First-principles data

formula	symmetry	theory	stiffness coefficient c11 [GPa]	stiffness coefficient c12 [GPa]	stiffness coefficient c13 [GPa]	stiffness coefficient c22 [GPa]	stiffness coefficient c23 [GPa]	stiffness coefficient c33 [GPa]
Sr2Pd5Pt5	Pmmm, no. 47	r²SCAN	282	107	101	241	99.7	222